First-principles data

Task: estimate the PBEsol on HSE06 geometries result for Ca on Zr's site next to N on O's site in monoclinic ZrO2 [P21/c] (charge +2, spin 1/2, on the O site with 3 Zr at a mean 2.09 Å, about C1 symmetry).
Answer: spin population summed over all Ca atoms 0.00 electrons, spin population summed over all N atoms 0.58 electrons, spin population summed over all O atoms 0.38 electrons and spin population summed over all Zr atoms 0.04 electrons

Task: estimate the PBEsol on HSE06 geometries result for Ca on Ga's site next to interstitial Ga in β-Ga2O3 [C2/m] (charge +1, spin 1/2, on the Ga site with 6 O at a mean 2.00 Å, about C1 symmetry) (remark: this charge is never the stable one).
Answer: spin population summed over all Ca atoms 0.00 electrons, spin population summed over all Ga atoms 0.46 electrons and spin population summed over all O atoms 0.54 electrons

Task: estimate the DD-PBE0 on HSE06 geometries result for a Ca substitutional on Ga neighboring a Fe substitutional on Ga in wurtzite gallium nitride [P6₃mc, #186] (charge 0, spin 2, about Cs symmetry).
Answer: spin population summed over all Ca atoms 0.00 electrons, spin population summed over all Fe atoms 3.53 electrons, spin population summed over all Ga atoms 0.13 electrons and spin population summed over all N atoms 0.34 electrons

Task: estimate the DD-PBE0 on HSE06 geometries result for a Ca substitutional on Y neighboring a Ge substitutional on Y in cubic yttrium oxide (charge +1, spin 1/2, on the Y site with 6 O at a mean 2.28 Å and the Y site with 6 O at a mean 2.28 Å, about C1 symmetry).
Answer: spin population summed over all Ca atoms 0.00 electrons, spin population summed over all Ge atoms 0.00 electrons, spin population summed over all O atoms 1.03 electrons and spin population summed over all Y atoms -0.02 electrons